Simulation summary

Formula & Symmetry & System & Method & Remark & Result & experiment \\
\hline
ZrTiNbN$_3$(010) surface & C2/c, #15 & 14.0 Å film & r²SCAN+D3(BJ)+SOC & doubtful: it includes the strain energy of another functional's geometry & E$_{surf}$ 3.0 J/m^2 & - \\
Ti2CoAl2 & I4mm & neutral Al vacancy (12-fold site), 25-atom cell & r2SCAN & - & electronic density of states near the Fermi level (within about 0.4 eV) 0.861 states/eV per atom & - \\
YSc2AlC & P4/mmm & Zr substituting for Y, 1 in 8 & r2SCAN & - & unit-cell edge length a 4.532 Å; c-axis lattice parameter 4.800 Å; doped-site bond distance d$_{avg}$, averaged over the 2 nearest neighbours 2.293 Å; change in average atomic volume -1.204 % & - \\
Hf5TaC4N2 & P-3m1 & Zr substituting for Hf (site 3 of 3), 1 in 15 & MS1 & doubtful: it includes the strain energy of another functional's geometry & substitution energy 0.0 eV & - \\
Sc$_6$O$_3$N$_2$ & C2/m, #12 & - & OFR2 & - & calculated energy gap 0.0 eV & - \\
InAs & P4$_2$/mnm, #136 & neutral H at an interstitial site, 32-atom cell & r2SCAN & - & calculated largest eigenvalue gap in the neighborhood of the Fermi level 0.206 eV; calculated gap between the highest occupied and lowest unoccupied levels 0.000 eV & undoped InAs (phase not stated): band gap 0.36 eV (direct, approximate value) \\
Mg$_4$CdZnSe$_6$ & P2/m, #10 & neutral Se-site vacancy (site 2 of 4), 48-atom cell, from the pure elements & r²SCAN+D3(BJ)+SOC & doubtful: it includes the strain energy of another functional's geometry & E$_{form}$ 2.9 eV & - \\
SrPdMnGe$_2$(100) surface & I$\bar{4}$m2, #119 & 4.3 Å film & PBEsol & - & total magnetic moment per atom 0.7 μ_B/atom & - \\
Hf$_2$SiAsTe$_2$ & P$\bar{4}$m2, #115 & ultrathin sheet, 2 layers & rVV10 & - & electronic density of states near the Fermi level (within about 0.2 eV) 0.231 states/eV per atom & - \\
Zr$_6$VGa$_2$(10$\bar{1}$0) surface & P$\bar{6}$2m, #189 & 6.5 Å film & MACE-MPA-0 (machine-learned potential) & - & E$_{surf}$ 1.5 J/m^2 & - \\
Ga$_2$Al$_3$As$_2$Sb$_3$ & R3m, #160 & - & r2SCAN & - & unit-cell edge length a 4.225 Å; c-axis lattice parameter 51.73 Å; ρ$_{calc}$ 4.582 g/cm³; average nearest-neighbor distance ⟨d$_{NN}$⟩ 2.550 Å; minimum distance between any two atoms 2.462 Å & - \\
Cs$_2$PbCl$_6$ & P$\bar{3}$m1, #164 & - & SevenNet-l3i5 (machine-learned potential) & doubtful: it relaxed to a cell whose proportions differ from the given one's by over 8% & ΔH$_f$ -1.4 eV/atom & - \\
RbAgF$_2$(10$\bar{1}$0) surface & R$\bar{3}$m, #166 & 7.1 Å film & HSE03 & - & electron affinity (EA) 2.7 eV & - \\
NiCuTe & - & (001) slab, about 12 Å thick (on the ordered crystal's own axes), with Fe for the outermost Cu & HSE06 & - & total magnetic moment per atom 0.7 μ_B/atom & - \\
NbGeAs & P4/nmm & (100) surface, 5.3 Å film & PBEsol & - & calculated energy gap 0.0 eV & - \\
double perovskite Ca$_2$FeOsO$_6$(010) surface & - & 5.5 Å film & r²SCAN+rVV10 & doubtful: the run may have ended in a false, metastable or unconverged electronic or spin state & total magnetic moment per atom 0.8 μ_B/atom & - \\
TaNbInC & P$\bar{6}$m2, #187 & - & PBEsol & - & electronic density of states near the Fermi level (within about 0.4 eV) 0.416 states/eV per atom & - \\
Ir$_2$CoAl & - & (11$\bar{2}$0) slab, about 8 Å thick, with Cu for the outermost Al & r2SCAN & - & total magnetic moment per atom 0.5 μ_B/atom & - \\
TiNbGe & I4/mmm & (001) surface, 14.2 Å film & HSE06 & - & electronic density of states near the Fermi level (within about 0.2 eV) 0.420 states/eV per atom & - \\
Ca2MnIr4P3 & P-4m2 & - & r2SCAN & not the ground state & unit-cell edge length a 4.030 Å; c-axis lattice parameter 10.05 Å & - \\
Ca6Si2SO & C2/m & - & HSE06 & - & m$_e$* 0.25 m_0 & - \\
Si$_4$CSn$_3$ & Pmm2, #25 & - & PBEsol & - & calculated energy gap 0.0 eV & - \\
Ga3AlAs2Sb2 & C2 & neutral Al-on-Sb antisite, 48-atom cell, from the pure elements & LDA & doubtful: it includes the strain energy of another functional's geometry & E$_{form}$ 1.8 eV & - \\
TaW$_3$Se$_5$Te$_3$ & Pm, #6 & neutral antisite Ta on the W sublattice (next to 3 Se and 3 Te), 24-atom cell, from the pure elements & r²SCAN+rVV10 & - & E$_{form}$ -0.9 eV & - \\